Computed values

Th2GaH4 in I4/mcm, No. 140 | PBEsol | bulk modulus: 108 GPa
Ag2ZnSiSe4 in P1, No. 1 | MACE-MPA-0+D3(BJ) (machine-learned potential) | bulk modulus: 36 GPa
Ge7Sn5 in R3, No. 146 | GFN1-xTB (tight binding) | bulk modulus: 67 GPa
Al2PAs in R3m, No. 160 | LDA | bulk modulus: 80 GPa